aluminum arsenide [F-43m, cubic], under equibiaxial tensile strain in the (110) plane, relaxed along the normal / r2SCAN meta-GGA / stiffness of the softest long-wavelength acoustic wave (at 14% biaxial strain) 12.6 GPa
tantalum trialuminide [I4/mmm, tetragonal], D022 structure, uniaxial tension along [001] at a constant hydrostatic tension of 2 GPa, all other stress components relaxed, stress and strain measured from the hydrostatic state / r2SCAN meta-GGA (remark: past the first instability in r2SCAN) / stiffness of the softest long-wavelength acoustic wave (at 15% tensile strain) 35.0 GPa / stiffness of the softest long-wavelength acoustic wave (at 17.5% tensile strain) 25.4 GPa / stiffness of the softest long-wavelength acoustic wave (at 20% tensile strain) 5.2 GPa
titanium trialuminide [I4/mmm, tetragonal], D0₂₂, [110] uniaxial-stress tension (transverse and shear stresses zero) / r2SCAN meta-GGA (remark: run without spin, though a magnetic state lies lower at the highest stress) / stiffness of the softest long-wavelength acoustic wave (at 15% tensile strain) 16.2 GPa
zirconium mononitride [Fm-3m, cubic], shear plane (111), shear direction [-1-12], remaining stresses zero / r2SCAN meta-GGA (remark: past the first instability in r2SCAN) / stiffness of the softest long-wavelength acoustic wave (at 21% shear strain) 26.7 GPa